Simulation summary

At the PET-MAD-S 1.6 (machine-learned potential) level, PbSi3C2Ge2 (P3m1) shows a mean atomic volume of 17 Å^3/atom.
According to DFT (PBE), ordered CsI0.75Br0.25 (Im-3m) (under 3 GPa) has a mean atomic volume of 41 Å^3/atom.
According to SevenNet-l3i5 (machine-learned potential), AuSbO2 (P4mm) has a frequency of the lowest Γ-point optical mode (negative values denote imaginary frequencies) of 32.45 cm-1.
At the DFT (LDA) level, ordered Sn0.25Ge0.75Se (Pm) (uniaxial [100] strain of -2%) shows a mean atomic volume of 23 Å^3/atom.